First-principles data

Within HSE06 on r²SCAN geometries, an In atom (with a share of the trapped electrons; neighbours O at 2.09, 2.22, 2.27 and 2.29 Å; nearest metal In at 2.86 Å; 2.52 Å from the defect) at interstitial H (charge -1; as a hydroxyl; nearest metals In at 2.5 Å, In at 2.6 Å, In at 2.8 Å, In at 3.0 Å and In at 3.3 Å) in amorphous indium gallium oxide with an atomic In:Ga ratio of 3:1 (remark: such values missed their lab check, which had only other elements; a learned potential made the glass; it may ionize in a larger cell; metals trap two of the electrons, and in HSE06 such forms are almost never as stable as charge +1) is found to have a nuclear quadrupole interaction constant C_Q(¹¹⁵In) of -285 MHz and an asymmetry parameter η of the electric field gradient tensor of 0.55.
Within HSE06 on r²SCAN geometries, an In atom (bonded to 6 O; 3.41 Å from the defect) at an O vacancy (charge 0; the missing O was bonded to 4 In; nearest metals In at 2.0 Å, In at 2.1 Å, In at 2.3 Å, In at 2.8 Å and In at 3.4 Å) in In₂O₃ with an amorphous structure (remark: such values missed their lab check, which had only other elements; a learned potential made the glass; the structure isn't a minimum in HSE06; it may ionize in a larger cell) is found to have a nuclear quadrupole interaction constant C_Q(¹¹⁵In) of -188 MHz.
Within DFT (r2SCAN), an In atom (bonded to 5 O; 2.74 Å from the defect) at interstitial H (charge +1; as a hydroxyl; nearest metals Zn at 2.5 Å, Zn at 2.5 Å, In at 2.7 Å, In at 3.0 Å and In at 3.0 Å) in amorphous indium zinc oxide with an atomic In:Zn ratio of 1:1 (remark: such values missed their lab check, which had only other elements; a learned potential made the glass) is found to have a nuclear quadrupole interaction constant C_Q(¹¹⁵In) of 261 MHz and an asymmetry parameter η of the electric field gradient tensor of 0.53.
An In atom (bonded to 7 O; to 6 O without the defect; 2.78 Å from the defect) at interstitial H (charge +1; as a hydroxyl; nearest metals Zn at 2.4 Å, In at 2.7 Å, In at 2.8 Å, Zn at 2.9 Å and Ga at 3.2 Å) in amorphous indium gallium zinc oxide with an atomic ratio of In:Ga:Zn = 1:4:1 was studied in LAK on r²SCAN geometries (remark: such values missed their lab check, which had only other elements; a learned potential made the glass), where its nuclear quadrupole interaction constant C_Q(¹¹⁵In) equals -306 MHz.
Within HSE06 on r²SCAN geometries, an In atom (bonded to 5 O at 2.04 to 2.21 Å) in amorphous indium gallium zinc oxide with an atomic ratio of In:Ga:Zn = 3:1:1 (defect-free, quenched sample 8) (remark: such values missed their lab check, which had only other elements; a learned potential made the glass) is found to have a nuclear quadrupole interaction constant C_Q(¹¹⁵In) of 93 MHz.
An In atom (with a share of the trapped electrons; neighbours O at 2.06, 2.15 and 2.16 Å; nearest metal In at 2.87 Å; 1.28 Å from the defect) at an O vacancy with one H 4.0 Å away (charge -1; as H on metal; the missing O was bonded to 2 In and 2 Zn; the metals nearest to the vacant site are In at 1.3 Å, In at 1.7 Å, In at 2.8 Å, Zn at 3.8 Å and Ga at 3.8 Å) in amorphous indium gallium zinc oxide with an atomic ratio of In:Ga:Zn = 3:1:2 was studied in LAK on r²SCAN geometries (remark: such values missed their lab check, which had only other elements; a learned potential made the glass; metals trap two of the electrons, and in HSE06 such forms are almost never as stable as charge +1), where its nuclear quadrupole interaction constant C_Q(¹¹⁵In) equals 379 MHz and its asymmetry parameter η of the electric field gradient tensor equals 0.57.
An In atom (bonded to 5 O at 2.11 to 2.23 Å) in amorphous indium gallium zinc oxide with an atomic ratio of In:Ga:Zn = 10:1:1 (defect-free, quenched sample 7) was studied in HSE06 on r²SCAN geometries (remark: such values missed their lab check, which had only other elements; a learned potential made the glass), where its nuclear quadrupole interaction constant C_Q(¹¹⁵In) equals 340 MHz.
Within DFT (r2SCAN), an In atom (neighbours O at 2.07, 2.17, 2.19 and 2.20 Å; H at 1.87 Å; nearest metal In at 3.04 Å; 1.87 Å from the defect) at interstitial H (charge -1; as H on metal; nearest metals In at 1.9 Å, In at 2.0 Å, Zn at 2.7 Å, In at 3.2 Å and In at 3.4 Å) in amorphous In-Zn oxide (In:Zn = 5:1) (remark: such values missed their lab check, which had only other elements; a learned potential made the glass; usually not the lowest form at this charge) is found to have a nuclear quadrupole interaction constant C_Q(¹¹⁵In) of 251 MHz and an asymmetry parameter η of the electric field gradient tensor of 0.67.
Within DFT (r2SCAN), an In atom (bonded to 4 O at 2.04 to 2.10 Å) in amorphous indium gallium zinc oxide with an atomic ratio of In:Ga:Zn = 2:1:3 (defect-free, quenched sample 3) (remark: such values missed their lab check, which had only other elements; a learned potential made the glass) is found to have a nuclear quadrupole interaction constant C_Q(¹¹⁵In) of -153 MHz and an asymmetry parameter η of the electric field gradient tensor of 0.75.
An In atom (bonded to 6 O; 3.63 Å from the defect) at interstitial H (charge -1; as a hydroxyl; nearest metals Ga at 2.4 Å, In at 2.5 Å, Ga at 2.7 Å, Zn at 2.7 Å and In at 2.7 Å) in amorphous indium gallium zinc oxide with an atomic ratio of In:Ga:Zn = 2:1:1 was studied in DFT (r2SCAN) (remark: such values missed their lab check, which had only other elements; a learned potential made the glass; metals trap two of the electrons, and in HSE06 such forms are almost never as stable as charge +1; includes a lasting rearrangement of the glass), where its nuclear quadrupole interaction constant C_Q(¹¹⁵In) equals 43 MHz and its asymmetry parameter η of the electric field gradient tensor equals 0.85.
An In atom (bonded to 5 O; 3.85 Å from the defect) at an O vacancy holding two H (charge +2; as one H on metal and a hydroxyl; the missing O was bonded to 1 In and 2 Zn; nearest metals Zn at 1.7 Å, In at 2.1 Å, Zn at 2.5 Å, In at 3.4 Å and In at 3.5 Å) in amorphous indium zinc oxide with an atomic In:Zn ratio of 2:1 was studied in HSE06 on r²SCAN geometries (remark: such values missed their lab check, which had only other elements; a learned potential made the glass), where its nuclear quadrupole interaction constant C_Q(¹¹⁵In) equals -204 MHz.
An In atom (bonded to 5 O; 2.19 Å from the defect) at an O vacancy holding one H (charge -1; as H on metal; the missing O was bonded to 3 In and 1 Ga; nearest metals Ga at 1.8 Å, In at 2.2 Å, In at 2.4 Å, In at 2.7 Å and Ga at 2.8 Å) in amorphous indium gallium oxide with an atomic In:Ga ratio of 1:2 was studied in DFT (r2SCAN) (remark: such values missed their lab check, which had only other elements; a learned potential made the glass; metals trap two of the electrons, and in HSE06 such forms are almost never as stable as charge +1; includes a lasting rearrangement of the glass), where its nuclear quadrupole interaction constant C_Q(¹¹⁵In) equals 58 MHz and its asymmetry parameter η of the electric field gradient tensor equals 0.77.
Within HSE06 on r²SCAN geometries, an In atom (bonded to 6 O at 2.11 to 2.29 Å) in amorphous In-Ga oxide (In:Ga = 2:1) (defect-free, quenched sample 3) (remark: such values missed their lab check, which had only other elements; a learned potential made the glass) is found to have a nuclear quadrupole interaction constant C_Q(¹¹⁵In) of 140 MHz.
Within DFT (r2SCAN), an In atom (bonded to 5 O at 1.98 to 2.47 Å) in amorphous indium gallium zinc oxide with an atomic ratio of In:Ga:Zn = 2:3:1 (defect-free, quenched sample 6) (remark: such values missed their lab check, which had only other elements; a learned potential made the glass) is found to have a nuclear quadrupole interaction constant C_Q(¹¹⁵In) of -403 MHz and an asymmetry parameter η of the electric field gradient tensor of 0.43.
Within DFT (r2SCAN), an In atom (bonded to 6 O at 2.12 to 2.33 Å) in amorphous indium gallium oxide with an atomic In:Ga ratio of 1:1 (defect-free, quenched sample 6) (remark: such values missed their lab check, which had only other elements; a learned potential made the glass; the sign means little, as η is near 1) is found to have a nuclear quadrupole interaction constant C_Q(¹¹⁵In) of -154 MHz and an asymmetry parameter η of the electric field gradient tensor of 1.
An In atom (bonded to 5 O at 2.01 to 2.19 Å) in amorphous indium gallium zinc oxide with an atomic ratio of In:Ga:Zn = 1:2:1 (defect-free, quenched sample 5) was studied in DFT (r2SCAN) (remark: such values missed their lab check, which had only other elements; a learned potential made the glass), where its nuclear quadrupole interaction constant C_Q(¹¹⁵In) equals 244 MHz and its asymmetry parameter η of the electric field gradient tensor equals 0.64.